amorphous InGaZnO4 of low density (5.24 g/cm³), hydroxyl's O at interstitial H (charge +1) by LAK on r²SCAN geometries (remark: such values missed their lab check; a learned potential made the glass; some sites aren't minima in HSE06; some sites include a lasting rearrangement of the glass) -> size of the quadrupole coupling C_Q of ¹⁷O (mean over the 5 sites where it's bonded to 1 In and 1 Ga) 6.64 MHz, size of the quadrupole coupling C_Q of ¹⁷O (mean over the 3 sites where it's bonded to 3 Zn) 5.92 MHz
amorphous In-Ga oxide (In:Ga = 1:5), O atom (of those within 4 Å) whose 1s level changes most at an O vacancy holding one H (charge -1; with two electrons trapped on metals) by r2SCAN meta-GGA (remark: such values missed their lab check; a learned potential made the glass; some sites may ionize in a larger cell; some sites aren't minima in HSE06; some sites include a lasting rearrangement of the glass; most sites are probably less stable than at charge +1) -> size of the quadrupole coupling C_Q of ¹⁷O (mean over 29 sites) 4.85 MHz, size of the quadrupole coupling C_Q of ¹⁷O (lowest of 29 sites) 2.75 MHz, size of the quadrupole coupling C_Q of ¹⁷O (highest of 29 sites) 6.55 MHz, scatter (1σ) of the size of the quadrupole coupling C_Q of ¹⁷O (over 29 sites) 1.05 MHz, size of the quadrupole coupling C_Q of ¹⁷O (mean over the 12 sites where it's bonded to 3 Ga) 5.31 MHz, size of the quadrupole coupling C_Q of ¹⁷O (mean over the 10 sites where it's bonded to 1 In and 2 Ga) 4.97 MHz
amorphous In-Ga-Zn oxide (In:Ga:Zn = 3:2:1), O atom (of those within 4 Å) whose 1s level changes most at an O vacancy (charge +2) by LAK on r²SCAN geometries (remark: such values missed their lab check; a learned potential made the glass; some sites aren't minima in HSE06; some sites include a lasting rearrangement of the glass) -> size of the quadrupole coupling C_Q of ¹⁷O (mean over the 3 sites where it's bonded to 3 In) 4.51 MHz, size of the quadrupole coupling C_Q of ¹⁷O (mean over the 4 sites where it's bonded to 3 In and 1 Ga) 2.58 MHz, size of the quadrupole coupling C_Q of ¹⁷O (mean over the 3 sites where it's bonded to 4 In) 3.06 MHz, size of the quadrupole coupling C_Q of ¹⁷O (mean over the 3 sites where it's bonded to 1 In and 2 Ga) 5.70 MHz, size of the quadrupole coupling C_Q of ¹⁷O (mean over the 5 sites where it's bonded to 1 In, 1 Ga and 1 Zn) 4.35 MHz, size of the quadrupole coupling C_Q of ¹⁷O (mean over the 3 sites where it's bonded to 1 In, 1 Ga and 2 Zn) 3.26 MHz
amorphous mixed oxide of indium, gallium and zinc in the atomic proportions 3:1:1, O atom (of those within 4 Å) whose 1s level changes most at an O vacancy holding one H (charge +1) by LAK on r²SCAN geometries (remark: such values missed their lab check; a learned potential made the glass; some sites include a lasting rearrangement of the glass) -> size of the quadrupole coupling C_Q of ¹⁷O (mean over 24 sites) 3.09 MHz, size of the quadrupole coupling C_Q of ¹⁷O (lowest of 24 sites) 1.15 MHz, size of the quadrupole coupling C_Q of ¹⁷O (highest of 24 sites) 5.03 MHz, scatter (1σ) of the size of the quadrupole coupling C_Q of ¹⁷O (over 24 sites) 1.17 MHz, size of the quadrupole coupling C_Q of ¹⁷O (mean over the 5 sites where it's bonded to 2 In and 2 Zn) 2.92 MHz, size of the quadrupole coupling C_Q of ¹⁷O (mean over the 3 sites where it's bonded to 3 In) 4.03 MHz
amorphous In-Ga oxide (In:Ga = 1:2), O atom (of those within 4 Å) whose 1s level changes most at interstitial H (charge -1) by LAK on r²SCAN geometries (remark: such values missed their lab check; a learned potential made the glass; some sites include a lasting rearrangement of the glass; most sites probably have a lower form) -> size of the quadrupole coupling C_Q of ¹⁷O (mean over the 4 sites where it's bonded to 2 In and 2 Ga) 2.46 MHz, size of the quadrupole coupling C_Q of ¹⁷O (mean over the 13 sites where it's bonded to 1 In and 2 Ga) 4.63 MHz